At the MACE-MPA-0 (machine-learned potential) level, Ga_B in thallium(I) orthoborate [P63/m] (1 in 4) shows a substitution energy E_sub of 2.51 eV. At the MS1 level, V3NbO10 [Pm] (remark: doubtful: it includes the strain energy of another functional's geometry) shows an E_f of -2.40 eV per atom. According to DFT-r2SCAN, W_V (site 1 of 4) in V2O3F3 [P1] (1 in 12) (remark: doubtful: the result may have an error that comes from the set-up or the analysis) has an average bond length at the dopant site (5 nearest neighbors) of 1.861 Å. At the r²SCAN+D3(BJ) level, a neutral Cl vacancy (site 2 of 3) in TaCl4 [C2/m] (40-atom cell, Cl-rich) shows a defect formation enthalpy ΔHf of 3.54 eV. According to DFT-r2SCAN, UCuPO [P4/nmm] has a magnetization M of 0.50 μB per atom. According to SevenNet-l3i5 (machine-learned potential), Sc3RhCu2 [P-3m1] has a bulk modulus B of 107 GPa. According to DFT-HSE06, a neutral Cu vacancy (site 4 of 5) in NiCu7 [P2/m] (32-atom cell) has a D(E) averaged from about 0.4 eV below to about 0.4 eV above EF of 0.281 states/eV per atom. According to DFT-PBEsol, CaRu2Ga3 [Cmcm] (remark: without LO-TO splitting) has a top zone-centre optical mode of 322 1/cm. According to DFT-HSE06, Ga3InPb2O8 [R-3m] has an atomic volume of 13.2 Å3/atom. At the SevenNet-l3i5 (machine-learned potential) level, wolframite-type scandium orthoniobate shows an atomic volume of 12.1 Å3/atom. According to r²SCAN+SOC, the (10-10) surface of AlHf2B6 [P6/mmm] (13.9 Å film) has a D(E) averaged from about 0.2 eV below to about 0.2 eV above EF of 0.275 states/eV per atom. According to PBEsol+DMFT, the (110) surface of RhCo4 [I4/mmm] (3.6 Å film) has a calculated VBM–CBM gap of 0.00 eV.